formula; case; theory; remark; result
4H-SiC(11-20) with 7.5 I per nm² adsorbed onto the initially bare surface; reaction HI(g) → I(surface) + 1/2 H2(g), surface unit cell of 1.07 nm²; RPBE//r²SCAN+rVV10; r2SCAN+rVV10 missed its lab check on metals; average reaction energy from zero to this coverage -0.47 eV
Ge(110), with one H on each top Ge atom, after replacing 6.6 H per nm² by Cl; reaction H(surface) + HCl(g) → Cl(surface) + H2(g), 1.36 nm² cell; HSE06//r²SCAN+rVV10; r2SCAN+rVV10 missed its lab check on metals; "average reaction energy from zero to this coverage -0.34 eV; avg. reaction energy, initial coverage 4.4 nm⁻², final coverage as stated -0.10 eV"